## In3MgBa, film with its surfaces parallel to the (100) planes, thickness ~7 Å, Al replacing the outermost In atoms
r2SCAN meta-GGA results
work function: 3.3 eV

## Cs2SrSnGeSe4 (Cm)
DFT (PBEsol) results
formation energy: -1.1 eV per atom

## SnTi2In3O6 (C2/m, No. 12)
DFT (PBEsol) results
density of states within about 0.4 eV of the Fermi level: 0.389 states/eV per atom
spin polarisation near the Fermi level: 13.02 %
shear modulus (Hill average): 55.28 GPa
Young's modulus (Hill average): 144.9 GPa
highest zone-centre vibration of the computed cell: 572.9 cm⁻¹
largest spin moment on one atom: 0.425 μB

## MgPb3SnS5 (Cm)
HSE06 hybrid DFT results
computed widest gap near the Fermi level: 0.885 eV
computed gap between filled and empty levels: 0.885 eV

## Heusler AlCo2Ta, copper on the cobalt site, on 1 of 16 sublattice sites
r2SCAN meta-GGA results
lattice constant a: 5.934 Å
mean distance from the doped site to its 8 nearest neighbours: 2.591 Å
change in volume per atom: 0.639 %

## FeRuSrGe2 (I-4m2, No. 119)
WC results
remark: doubtful: it includes the strain energy of another functional's geometry
formation energy: -0.4 eV per atom

## BiHgAs (P3m1, No. 156), neutral mercury monovacancy, 27-atom cell, μi = μi(pure element)
r2SCAN+SOC results
remark: doubtful: it includes the strain energy of another functional's geometry
formation energy: 0.2 eV

## ZnAuNi2 (P4/mmm, No. 123), neutral zinc-on-gold antisite defect, 32-atom supercell
DFT (PBEsol) results
density of states within about 0.4 eV of the Fermi level: 1.040 states/eV per atom
spin polarisation near the Fermi level: -15.44 %
net spin moment of the cell: 2.301 μB
largest spin moment on one atom: 0.163 μB

## InZr4MgC2 (P-6m2, No. 187), neutral magnesium-on-zirconium antisite defect (site 2 of 2), 32-atom cell, μi = μi(pure element)
r2SCAN+SOC results
remark: doubtful: it includes the strain energy of another functional's geometry
formation energy: 1.7 eV

## Al2Ga4Ca3 (C2/m, No. 12), (0 1 0) slab, 8.8 Å thick film
HSE06 hybrid DFT results
density of states within about 0.2 eV of the Fermi level: 0.453 states/eV per atom

## Co2Zr3Si4 (C2/m), Sc substituting for Zr (13-fold site), 1 in 9
vdW-DF2 results
substitution energy: -0.1 eV

## Zn2MgSe2Te (P3m1, No. 156), neutral tellurium monovacancy (next to 3 Mg and 1 Zn), 48-atom cell, μi = μi(pure element)
HSE06 hybrid DFT results
formation energy: 2.9 eV

## Nb6WIr (Amm2)
HSE06 hybrid DFT results
bulk modulus: 228 GPa

## WV (Fd-3m, No. 227), (1 1 0) slab, 8.7 Å thick film
DFT (PBEsol) results
density of states within about 0.2 eV of the Fermi level: 1.000 states/eV per atom

## InGa5PAs5 (P2), Se substituting for As (site 3 of 3), 1 in 10
MACE-MPA-0+D3(BJ) (machine-learned potential) results
substitution energy: -0.3 eV

## SnAlTi2 (P4/mmm, No. 123), hafnium on the titanium site, on 1 of 16 sublattice sites
PET-OMat-S (machine-learned potential) results
substitution energy: 0.2 eV

## IrRuO4 (Cmmm, No. 65), neutral ruthenium-on-iridium antisite defect, 24-atom cell, μi = μi(pure element)
optB88-vdW results
remark: doubtful: it includes the strain energy of another functional's geometry
formation energy: -0.8 eV

## CaLaCo4Ge4 (P4/mmm), (101) surface, 3.7 Å film
r2SCAN meta-GGA results
work function: 4.7 eV

## Sr4Ba5 (I4/mmm, No. 139), neutral strontium self-interstitial, 27-atom supercell
DFT (PBEsol) results
density of states within about 0.4 eV of the Fermi level: 1.392 states/eV per atom

## ordered La2Hf0.5Zr0.5RuAs2O2 (I-42m, No. 121)
MACE-MPA-0 (machine-learned potential) results
formation energy: -2.0 eV per atom

## Al5AgNi4 (P4/mmm, No. 123), (1 1 0) slab, 4.1 Å thick film
MACE-MPA-0 (machine-learned potential) results
surface energy: 1.5 J/m²

## Pt4V (I4/m, No. 87), (1 0 1) slab, 9.8 Å thick film
DFT (PBEsol) results
density of states within about 0.2 eV of the Fermi level: 1.137 states/eV per atom

## ScYGe2 (Pmc21, No. 26), (1 1 0) slab, 9.4 Å thick film
optB86b-vdW results
computed band gap: 0.0 eV

## BeZnI4 (C2), Se substituting for I, 1 in 24
r2SCAN+D3(BJ) results
net spin moment of the cell: 1 μB
largest spin moment on one atom: 0.419 μB

## Nb2CN (Cmc21)
r2SCAN meta-GGA results
formation energy: -0.8 eV per atom

## BaAu2Sn2 (P4/nmm), (100) surface, 7.1 Å film
DFT (PBEsol) results
work function: 3.8 eV

## ordered Mg0.4Cd0.6S0.2Te0.8 (Imm2, No. 44), (1 0 0) slab, 9.0 Å thick film
PBEsol+D3(BJ) results
electron affinity: 3.5 eV

## VZr2Si2 (P4/mbm, No. 127), (1 0 0) slab, 9.9 Å thick film
r2SCAN meta-GGA results
magnetic moment: 0.5 μB per atom

## CuCsSe4 (P212121, No. 19), neutral selenium monovacancy (next to 1 Cu and 1 Se), 48-atom cell, μi = μi(pure element)
r2SCAN meta-GGA results
remark: doubtful: it includes the strain energy of another functional's geometry
formation energy: 0.9 eV

## CuSr2O2Cl2 (I4/mmm, No. 139), sulfur on the chlorine site, on 1 of 10 sublattice sites
DFT (PBEsol) results
density of states within about 0.4 eV of the Fermi level: 0.165 states/eV per atom

## Sc2InAl2N5 (I4mm)
RS-DDH results
computed widest gap near the Fermi level: 1.605 eV
computed gap between filled and empty levels: 1.605 eV

## AlZr3O (Cmcm, No. 63)
r2SCAN meta-GGA results
lattice constant a: 3.389 Å
lattice constant b: 11.43 Å
lattice constant c: 8.901 Å